Calculations on the reactant complex of the gas-phase abstraction SnCl4 + SiCl3 → SnCl3 + SiCl4 (doublet) with r²SCAN-D4//ωB97X-D3(BJ) (remark: not checked against measurements) yield an enthalpy minus the summed enthalpies of the isolated reactants, all at 298 K of -12.5 kJ mol⁻¹.
Calculations on an O atom (neighbours Ga at 1.87 Å (which has 4 O), Ga at 1.93 Å (5 O), Zn at 1.94 Å (4 O); 2.36 Å from the defect) at interstitial H (charge -1; as H on metal; nearest metals Ga at 1.5 Å, Zn at 2.2 Å, Ga at 2.7 Å, Ga at 3.2 Å and Zn at 3.7 Å) in amorphous Ga-Zn-O with Ga:Zn = 2:1 with r2SCAN (remark: such values missed their lab check; a learned potential made the glass; usually not the lowest form at this charge) yield a ¹⁷O QCC (C_Q) of 3.38 MHz and an electric field gradient asymmetry parameter of 0.37.
With rev-vdW-DF2, we obtain for the reaction Al(Me-amd)I* → Al(Me-amd)* + I* on Al-terminated NiAl(100) (Me-amd: N,N'-dimethylacetamidinate) (remark: this method puts whole depositions too far uphill) a reaction energy with each species adsorbed separately of -0.20 eV.
With HSE06, we obtain for F on N's site next to Li on Ga's site in wurtzite GaN (P63mc) (charge +1, spin 1/2, about Cs symmetry, nucleus: Li with 3 N at 1.92 to 2.37 Å and 1 F at 2.07 Å, part of the defect, 2.37 Å from the atom with the most spin) a contact hyperfine coupling to the lithium-7 nucleus of -6.76 MHz, an anisotropic ⁷Li hyperfine constant b (A∥ = a + 2b) of 2.84 MHz, a ⁷Li quadrupole coupling constant (QCC) of 0.41 MHz, an asymmetry parameter η of 0.46, a Voronoi spin population of the atom of 0.026 electrons and a Ns↑ − Ns↓ in the atom's PAW sphere of -0.001 electrons.
Calculations on an In atom (neighbours O at 2.11, 2.12, 2.19, 2.19 and 2.30 Å; nearest metal Zn at 3.09 Å; 4.18 Å from the defect) at an O vacancy with one H 2.7 Å away (charge 0; as H on metal; the missing O was bonded to 1 In, 1 Ga and 1 Zn; the metals nearest to the vacant site are In at 2.0 Å, Zn at 2.1 Å, Zn at 2.3 Å, Zn at 3.1 Å and In at 3.2 Å) in InGaZnO4 in the amorphous state with LAK on r²SCAN geometries (remark: a learned potential made the glass; the structure isn't a minimum in HSE06; it may ionize in a larger cell; this form is never the stable one in HSE06) yield a Ns↑ − Ns↓ in the atom's PAW sphere of 0.004 electrons, a p-orbital spin population in the atom's PAW sphere of 0.001 electrons and a d-orbital spin population in the atom's PAW sphere of 0.000 electrons.
With DLPNO-CCSD(T)/CBS//B3LYP-D4 plus ωB97M-V/SMD solvation, we obtain for the aqueous cleavage of the Si-O bond of Si(OSiH3)F2-OSiH3 (a cluster model of SiO2) by F⁻ (no further explicit waters, etchant at 1 mol/L, associative path) (remark: this method missed its lab check; no saddle was found, so a constrained structure stands in for it; in ωB97M-V/SMD it lies below a neighboring minimum, so is no barrier from that side; with so few waters the separated reactants lie too high, so the etchant seems too reactive) a ΔG_TS2 relative to the free reactants (Si-O breaking, T = 25 °C) of 23.6 kJ mol⁻¹.
With PBEsol on rescaled r²SCAN geometries, we obtain for the Cu-F complex (substitutional Cu and off-center substitutional F on two Mo sites) in molybdenum (Mo) (Im-3m) (108-atom host supercell) (remark: the same calculation in r2SCAN missed its lab check on indium's pairs in Cu and Ag; may include binding to the vacancy beside F; the interaction reaches far, so further shells and periodic images may matter) a binding energy of the lowest-energy configuration found (positive = attractive) of 0.533 eV.
Calculations on the (Ta(Hf)–Mg(Hf)) defect complex in hafnium oxide (HfO2) (Pca21) (charge 0, spin 1/2, about C1 symmetry, nucleus: Ta with 7 O at 1.86 to 2.22 Å, part of the defect, 3.49 Å from the atom with the most spin) with r²SCAN on HSE06 geometries (remark: transition-metal guests' couplings missed their lab check; this charge is never the stable one; the electron may be partly the host's own; the isotropic part lacks core polarization; in a test radical the isotropic part was over 25% off the all-electron value) yield a ¹⁸¹Ta anisotropic hyperfine parameter b (A∥ = a + 2b) of 0.10 MHz.
With ωB97X-D3(BJ), we obtain for the TS of the protolysis Pt(CH3O)2F4(g) + CH3OH(g) → Pt(CH3O)3F3(g) + HF(g) (reaction in the triplet state) an interatomic distance R(Pt-F) of the cleaving bond of 2.75 Å, a Mayer bond index of the breaking Pt···F bond of 0.14, an interatomic distance R(H-O) of the cleaving bond of 1.75 Å, a Mayer bond index of the breaking H···O bond of 0.04, a bond-forming Pt···O distance of 2.85 Å and a Mayer bond order of the forming Pt-O bond of 0.08.
With PBEsol, we obtain for C migration by the vacancy mechanism in cubic Y2O3 (Ia-3) (path: the lowest for long-range travel, on O's site, paired with a vacancy of O, charge -2) (remark: a rival form or path lies close; not checked against measurements) a pressure derivative of the migration barrier, dE_m/dP of 6.0 Å^3, a biaxial strain sensitivity of the activation energy for migration, (001) plane, tension positive, signed minimum over orientations of -137 meV/%, a maximum ∂Em/∂ε_biax over orientations, (001) plane, tensile strain positive of 17 meV/%, a minimum strain derivative of the migration barrier over orientations, uniaxial stress along [110] (tensile strain positive) of -103 meV/% and a max. dE_m/dε over orientations (uniaxial stress ∥ [110], tensile ε > 0) of 44 meV/%.
Calculations on Au(C) in diamond (carbon) (charge +1, spin 1, about C3v symmetry, nucleus: C with 4 C at 1.54 to 1.57 Å, 2.95 Å from the atom with the most spin, mean of 3 alike) with PBEsol on HSE06 geometries yield a carbon-13 contact hyperfine coupling of 5.89 MHz, a b(¹³C) (where A∥ = a + 2b) of -0.53 MHz and a Voronoi spin population of the atom of 0.017 electrons.
Calculations on gaseous SnF4(OH2) (name: aquatetrafluorotin) with binary-encounter-Bethe (BEB) theory on G0W0 levels//ωB97X-D3(BJ) (remark: not checked against measurements) yield a total ionization cross section at an incident electron energy of 200 eV of 9.01 Å², a total ionization cross section at an incident electron energy of 500 eV of 5.88 Å² and a total ionization cross section at an incident electron energy of 1000 eV of 3.73 Å².